{"compound": "oxygen adsorbed on +2%-strained Ni(111) with a subsurface Cu layer", "method": "the mean of r2SCAN and BEEF-vdW", "remark": "may be unconverged", "adsorbate-induced work function change at 1/4 ML [eV]": 0.77}
{"compound": "oxygen on a monolayer of Co on Ir(111)", "method": "r2SCAN (VASP, four layers)", "remark": "may be unconverged", "adsorbate-induced work function change at 1/4 ML [eV]": 0.53}
{"compound": "oxygen on a monolayer of Ni on Cu on Co(0001) at +3.6% strain", "method": "the mean of r2SCAN and BEEF-vdW", "remark": "may be unconverged", "adsorbate-induced work function change at 1/4 ML [eV]": 0.56}
{"compound": "O on Ni(111) under +4.85% strain", "method": "the mean of r2SCAN and BEEF-vdW", "remark": "may be unconverged", "adsorbate-induced work function change at 1/4 ML [eV]": 0.84}